1. otherwise clean Si(001)-2x1 strained in plane by −3.0%, reaction SiH2Cl* → SiH2* + Cl* (decomposition of an adsorbed fragment; the group's Cl moves to a surface Si atom that is three or more bonds from its site, and its Si atom bonds to a surface Si atom that is two bonds from its site) at the two atoms of one dimer (Si-SiH2Cl and Si-Cl), 2.22 nm² cell: r²SCAN+rVV10 (remark: a state with two lone dangling bonds may have a lower, spin-polarized form) length of the new Cl-Si bond in the product 2.08 Å, length of the new Si-Si bond in the product 2.39 Å
2. gadolinium-doped wurtzite Al0.83Sc0.17N (12.5% of cation sites), stress-free, one quasi-random Al34Sc8Gd6N48 cell: HSE06 on r²SCAN+rVV10 geometries (remark: this method missed its lab check; 4f levels left out) calculated band gap (counting any defect levels) 4.29 eV
3. Co(0001): BH2OC(CH3)(CHC(CH3)(O))* -> BHOC(CH3)(CHC(CH3)(O))* + H*: harmonic transition-state theory on RPBE//rev-vdW-DF2 (remark: the reactant is unbound in this method, so this means little) log10 of the forward rate constant in s⁻¹ (200 °C) 12.4, log10 of the forward rate constant in s⁻¹ (300 °C) 12.6, log10 of the forward rate constant in s⁻¹ (400 °C) 12.8
4. amorphous In-Ga-Zn oxide (In:Ga:Zn = 4:2:3), mean spectrum of 8 random O atoms, defect-free, quenched sample 3, 1 eV broadening, energy scale calibrated to ZnO's measured peak: r²SCAN with a full core hole (remark: not checked against measurements; a learned potential made the glass) peak cross-section of the O K-edge absorption (the only peak) 0.98 Mb
5. dissociation of adsorbed H2 into 2 H adatoms on Rh(111) with CH2CHCH2 preadsorbed at 2.0 nm⁻², 1.01 nm² cell: rev-vdW-DF2 (remark: this method missed its lab check on clean surfaces' barriers) reverse activation barrier from the separately adsorbed products 0.64 eV, energy of the transition state relative to the gas-phase reactant -0.38 eV, energy of the transition state less that on the clean surface, both relative to the gas 0.06 eV
6. lone vanadium adatom on suspended monolayer 1H-MoS2 with one Mo and three of its coordinating S atoms missing, cut from the upper surface: RPBE on r²SCAN+rVV10 geometries (remark: the same calculation in r2SCAN+rVV10 missed its lab check) binding energy (at its deepest site, against the free atom, positive if bound) 6.25 eV, energy relative to an adatom on the pristine sheet (at its deepest site) -4.23 eV
7. substitutional In on the Mo site in freestanding 2H-MoSe2 monolayer: rev-vdW-DF2 (remark: such values missed their lab check) transition level above valence band (+1/0) -0.07 eV, transition level below conduction band (+1/0) 1.57 eV, transition level relative to the vacuum level (+1/0) -5.61 eV, transition level above valence band (0/-1) 0.89 eV, transition level below conduction band (0/-1) 0.61 eV, transition level relative to the vacuum level (0/-1) -4.65 eV
8. orthorhombic GeSe, Sb at the Se position (SbSe): r²SCAN+rVV10 unpaired electrons (charge +1) 0.0, unpaired electrons (charge 0) 1, unpaired electrons (charge -1) 0.0, local moment on the Sb atom (charge 0, in its PAW sphere) 0.15 μB
9. additional H atom in a-Ir45Ta55, in one cell, at the highest saddle of the easiest endless path, with nearby atoms Ir 1.68, Ta 1.88, Ta 1.91 Å away, without zero-point energy: RPBE on rescaled r²SCAN geometries (remark: the same calculation in r2SCAN missed its lab check on diffusion barriers; for H in metallic glasses such barriers are mostly above the measured ones; a learned potential made the glass) activation energy of permeation (per atom, from H2 gas) 0.62 eV, activation energy of diffusion 0.99 eV
10. amorphous In-Ga-Zn oxide (In:Ga:Zn = 2:1:1), O atom (bonded to 2 In and 2 Zn; 2.77 Å from the defect) at an O vacancy (charge +2; the missing O was bonded to 3 In and 1 Zn; nearest metals In at 2.4 Å, Zn at 2.5 Å, In at 2.6 Å, In at 2.6 Å and In at 3.4 Å): r2SCAN meta-GGA (remark: such values missed their lab check; a learned potential made the glass) quadrupole coupling C_Q of ¹⁷O -1.70 MHz, field-gradient asymmetry η 0.41
11. decomposition of adsorbed Rh(C2H5)(CO)2 to adsorbed Rh(CO)2 and adsorbed C2H5 on Al/Rh-terminated RhAl(110): optB88-vdW//rev-vdW-DF2 (remark: this method puts whole depositions too far uphill) reaction energy (each species adsorbed separately) -0.19 eV
12. amorphous In-Ga-Zn oxide (In:Ga:Zn = 5:1:3), In atom (bonded to 6 O; to 5 O without the defect; 2.67 Å from the defect) at interstitial H (charge -1; as a hydroxyl; nearest metals Zn at 2.4 Å, In at 2.6 Å, Zn at 2.6 Å, In at 2.7 Å and Zn at 2.9 Å): r2SCAN meta-GGA (remark: not checked against measurements; a learned potential made the glass; it may ionize in a larger cell; metals trap two of the electrons, and in HSE06 such forms are almost never as stable as charge +1; includes a lasting rearrangement of the glass; without the cell's charged background, about 0.2 eV higher per unit of positive charge; with the core hole its sign may differ) initial-state In 1s binding-energy shift (relative to its element's mean in the defect-free film) -0.31 eV, initial-state In 1s binding-energy shift (relative to the same atom without the defect) -0.08 eV
13. amorphous SiO2 with 4.1 OH/nm², reaction Ru(PhEt)(Et-chd) → Ru(PhEt)* + Et-chd (Ru(PhEt)(Et-chd) = (1-ethyl-1,4-cyclohexadiene)(ethylbenzene)ruthenium) at a full inhibitor layer of acetic acid (bound by AcOH + OH* → C2H3O2* + H2O; 3.4 per nm²), less one molecule per cell,, 1.45 nm² cell: optB88-vdW//r²SCAN+rVV10 (remark: not checked against measurements; one patch of a glass that a learned potential made; the separated products may be too high; the slab has a lower form) reaction energy (from the separated reactants to the separated products) 0.93 eV
14. reaction Al(N(CH3)2)3* → Al(N(CH3)2)2* + N(CH3)2* on Al-terminated γ-TiAl(110): RPBE//rev-vdW-DF2 activation barrier from the adsorbed reactant 0.61 eV, energy of the transition state relative to the gas-phase reactant -0.42 eV
15. N(Si)2(Ga) dangling-bond defect near the interfaces of Si3N4 with the polar faces of GaN, 1.3 Å into the amorphous Si3N4 from interface 1, the Ga face, (0001), of GaN against Si3N4, total charge 0, reaction: N• + H2 → N-H + H: LC-ωPBE (remark: one path at one site in one model; the H2 is bound to the site; the released atom ends up bonded, not free; a doubtful saddle; no saddle lies above both ends; not checked against measurements) reverse barrier 0.72 eV
16. amorphous InGaZnO4 of low density (5.53 g/cm³), O atom (bonded to 1 In and 2 Zn; 3.51 Å from the defect) at an O vacancy (charge +2; the missing O was bonded to 1 Ga and 3 Zn; nearest metals Ga at 2.3 Å, Zn at 2.6 Å, Zn at 3.1 Å, Zn at 3.5 Å and Ga at 3.6 Å): r2SCAN meta-GGA (remark: such values missed their lab check; a learned potential made the glass) quadrupole coupling C_Q of ¹⁷O 3.68 MHz, field-gradient asymmetry η 0.48